Computed values

r2SCAN run on MIM capacitor stack with an amorphous Al2O3 dielectric, TaN(001) electrodes and 4.8 added O atoms per nm², interface-2 (remark: one small model of the interface) finished: Ta–O bond density at the electrode/oxide interface = 10.3 per nm², arithmetic mean of the Ta-O bond lengths linking the electrode to the oxide = 1.95 Å